Simulation summary

Within DFT (PBEsol), delta-HAlO$_{2}$ [Pmn2$_{1}$] (+1.5% biaxial strain in the (001) plane) is found to have an effective mass of electrons of 0.39 mₑ.
PbHCl [P4/nmm] was studied in DFT (PBEsol) (remark: doubtful), where its effective mass of electrons equals 0.24 mₑ.
Within DFT (PBEsol), GaScN$_{2}$ [R3m] is found to have an effective mass of electrons of 0.22 mₑ.
Within RPBE+D3, zinc-blende BeTe (-2% uniaxial strain along [111]) is found to have an effective mass of electrons of 0.29 mₑ.
Within DFT (PBEsol), GeSiC2 [P-4m2] (+0.5% uniaxial strain along [001]) is found to have an effective mass of electrons of 0.30 mₑ.
Within DFT (PBEsol), Mg$_{2}$GeO$_{4}$ [Fd-3m] (+1.5% biaxial strain in the (001) plane) is found to have an effective mass of electrons of 0.31 mₑ.
Within DFT (PBEsol), α-GeTe [R3m] (at 1.5 GPa) (remark: doubtful: the gap is so narrow that the bands may be inverted) is found to have an effective mass of electrons of 0.07 mₑ.
Within TPSS, CaBr$_{2}$ [Pnnm] (on the lattice of CaCl2) is found to have an effective mass of electrons of 0.75 mₑ.
Sr3CaS4 [Pm-3m] was studied in GLLB-SC, where its effective mass of electrons equals 0.44 mₑ.
Rb$_{4}$I$_{3}$F [Pm-3m] was studied in DFT (LDA), where its effective mass of electrons equals 0.35 mₑ.
Within DFT (r2SCAN), Na$_{3}$VSe$_{4}$ [I-43m] is found to have an effective mass of electrons of 0.85 mₑ.
Within DFT (PBEsol), ScGaAlN$_{3}$ [P3m1] is found to have an effective mass of electrons of 0.46 mₑ.
Within WC, LiInO2 [I41/amd] (+2% biaxial strain in the (001) plane) is found to have an effective mass of electrons of 0.30 mₑ.
cubic perovskite CsCdF3 [Pm-3m] (+2% biaxial strain in the (001) plane) was studied in DFT (r2SCAN), where its effective mass of electrons equals 0.42 mₑ.
As measured, CdF2 (Fm-3m) has an electron mass of 0.4 m_e. fluorite CdF$_{2}$ [Fm-3m] was studied in DFT (PBEsol), where its effective mass of electrons equals 0.37 mₑ.
Within DFT (LDA), antifluorite Li$_{2}$Te (-1.2% uniaxial strain along [111]) is found to have an effective mass of electrons of 0.35 mₑ.